formula  space group  method  bulk modulus [GPa]
orthorhombic CaY$_{2}$S$_{4}$  No. 62  r2SCAN meta-GGA  66
hexagonal Hf$_{6}$AgAs$_{2}$  No. 189  r2SCAN meta-GGA  138
tetragonal YRhAu$_{2}$  No. 123  r2SCAN meta-GGA  142
orthorhombic TaMnRhPt  No. 47  r2SCAN meta-GGA  227
Y6P5  C2/m  r2SCAN meta-GGA  78
rhombohedral GdSiO  No. 166  r2SCAN meta-GGA  109
tetragonal Ti$_{2}$FePt$_{9}$  No. 123  r2SCAN meta-GGA  255
orthorhombic Rb$_{2}$MnS$_{2}$  No. 72  r²SCAN+rVV10  28
cubic BaCaAuBi  No. 216  r²SCAN+rVV10  40
BaCuSb2  Cmcm  r²SCAN+rVV10  55
triclinic C$_{10}$H$_{18}$N$_{8}$O$_{14}$U  No. 2  r²SCAN+rVV10  14
trigonal Hf$_{3}$VMn$_{8}$  No. 156  r2SCAN meta-GGA  88